pilsenite (Bi4Te3) (space group R-3m), +1.5% biaxial strain in the (0001) plane by GFN1-xTB (tight binding) -> energy relative to the unstrained cell 2.319 meV/atom, mean in-plane stress, positive in tension 0.819 GPa
tungsten disulphide, two-dimensional structure, biaxial in-plane strain ε = +1.5% by SCAN -> electron affinity 4.27 eV
Dy3Mn6Al2 (space group I-42m, tetragonal) by DFT (PBE) -> lattice constant a 9.198 Å, lattice constant c 9.248 Å
ordered Zr0.5Hf0.5O2 (space group P-4m2, tetragonal), (001) biaxial strain, ε = +2% by rev-vdW-DF2 -> volume 11.5 Å³/atom
CoCu2Al (space group P4mm, tetragonal) by DFT (PBE) -> density of states within about 0.2 eV of the Fermi level 0.485 states/eV per atom, mean Fermi velocity 4.024 10⁵ m/s, spin polarisation near the Fermi level 10.96 %, largest spin moment on one atom 0.409 μB
ordered Cd0.5Zn0.5Te (space group R3m, rhombohedral) by DFT (PBE) -> lattice constant a 4.519 Å, lattice constant c 22.27 Å, density 5.477 g/cm³, mean distance to the nearest neighbour 2.726 Å, shortest distance from Cd to its first shell of neighbours 2.824 Å, longest distance from Cd to its first shell of neighbours 2.853 Å
CdCu4S5 (space group R3m, rhombohedral) by PW91 -> density of states within about 0.2 eV of the Fermi level 0.777 states/eV per atom
WGeSi (space group I4mm) by PET-OMat-S (machine-learned potential) -> shear modulus (Hill average) 138.8 GPa, Young's modulus (Hill average) 334.6 GPa, elastic constant C11 327.5 GPa, elastic constant C12 137.6 GPa, elastic constant C13 91.77 GPa, elastic constant C33 408.4 GPa